Computed values

According to RPBE, one Ag adatom on strained Cu(100) (ε_xx = ε_yy = +1.5%) (remark: not checked against measurements) has an adatom migration barrier for hopping in the most favorable direction of 0.361 eV and an adatom–surface atom exchange barrier, E_ex of 0.816 eV.